At the r2SCAN meta-GGA level, an O atom (bonded to 2 In and 2 Ga; 3.36 Å from the defect) at an O vacancy (charge 0; the missing O was bonded to 3 In and 1 Zn; nearest metals Zn at 1.6 Å, In at 2.0 Å, In at 2.3 Å, In at 2.5 Å and Zn at 3.0 Å) in InGaZnO4 in the amorphous phase (remark: not checked against measurements; a learned potential made the glass; with the core hole its sign may differ) shows an initial-state O 1s binding energy relative to the average for oxygen in the defect-free film of -0.42 eV and an initial-state O 1s core-level shift (CLS) from the same atom's binding energy in the pristine structure of -0.07 eV.